First-principles data

Within r2SCAN+rVV10, a ferroelectric Pca2_1 HfO2(001) film sandwiched between N-terminated HfN(111) electrodes under short-circuit conditions (8 cation planes thick, rock-salt HfN strained to fit the film, abrupt single-domain model, polarization counted from cubic fluorite, at the interface that the polarization points away from) (remark: not checked against measurements; the electrode is strained by up to 5.8%; an electrode reconstructed; the film reconstructed here) is found to have an areal density of contacts from the film's O to the electrode's Hf of 7.6 per nm², a shortest length of contacts from the film's O to the electrode's Hf of 1.98 Å, a mean length of contacts from the film's O to the electrode's Hf of 2.09 Å, an areal density of contacts from the film's Hf to the electrode's N of 2.5 per nm², a shortest length of contacts from the film's Hf to the electrode's N of 2.07 Å and a mean length of contacts from the film's Hf to the electrode's N of 2.50 Å.